Computed values

Task: estimate the r²SCAN result for IrCdSr2O6 (space group P2_1/c).
Answer: energy gain of noncollinear order over the lowest collinear state 0.0 meV per magnetic atom, frozen-geometry noncollinear (NCL) energy gain 0.0 meV per magnetic atom, stabilisation energy of non-coplanar magnetic order with respect to the lowest-energy planar or collinear order 0.0 meV per magnetic atom, energy lowering from the trial's own spin structure to the most stable one found, whether collinear or non-collinear 0.5 meV per magnetic atom, net magnetization per magnetic atom after relaxation of the spin directions 0.00 Bohr magnetons and net magnetization after relaxing the spin orientations 0.00 T